r²SCAN gives a neutral Bi vacancy (site 3 of 3) in Bi2S3 in P-1 (30-atom cell) a mean outward shift of the defect site's first shell of neighbours of 0.219 Å and a largest shift of a host atom of 1.193 Å.
LDA predicts that a (10-10) slab of Y3Ni2CuAl3 in P-62m, hexagonal (18.1 Å thick) (remark: doubtful: it includes the strain energy of another functional's geometry) has a surface energy of 1.75 J/m².
vdW-DF-cx gives H(O) (site 4 of 4) in BaPbZr2O6 in Cm, monoclinic (1 in every 18 substituted) (remark: doubtful: it includes the strain energy of another functional's geometry) a substitution energy of 5.25 eV.
r²SCAN+D3(BJ) predicts that a (100) slab of ordered In0.6Ga0.4As in C2, monoclinic (14.0 Å thick) has an ionization potential of 4.68 eV.
LDA predicts that Ca4GeS5 in I4, tetragonal (remark: doubtful) has a mean electron mass of 0.42 electron masses.
SG4 gives Mg(Ag) in Ca2Pd3AgAs4 in P-4m2, tetragonal (1 in every 4 substituted) a density of states within about 0.4 eV of the Fermi level of 0.348 states/eV per atom.
GGA-PBEsol predicts that neutral Ga(Si) in RuCoGaSi in F-43m, cubic (32 atoms per supercell, pure elements as reference) has a defect formation energy of 0.18 eV.
rVV10 gives a two-dimensional crystal of ordered MoSe1.5Te0.5 in C2/m, monoclinic (number of layers: 2) a cleavage energy of 0.48 J/m².